Task: estimate the r2SCAN result for Sr2SiGeO6 (space group P21).
Answer: calculated band gap 4.64 eV

Task: estimate the PBEsol result for Sc2SrS4 (space group I422, tetragonal).
Answer: calculated band gap 1.58 eV

Q: What does LDA give for Ti2PbO5 (space group Pmmn, orthorhombic) (at 4.5 GPa)?
A: The calculated band gap is 1.79 eV.

Q: What does HSEsol give for ZnAgCaSi2 (space group I-4m2, tetragonal) (+3% (001) biaxial strain, out-of-plane dimension fixed)?
A: The calculated band gap is 0.00 eV.